Computed values

r²SCAN run on Ir₂La₂O₇ in Fd3̄m, species: H2 La2O3 finished: negative of the reaction energy for H₂ uptake = 2.04 eV per molecule, H₂ mass uptake (step 1) = 0.20 %, energy given off on taking up solid La2O3 = 0.35 eV per formula unit of La₂O₃, La₂O₃ mass uptake (step 1) = 51.4 %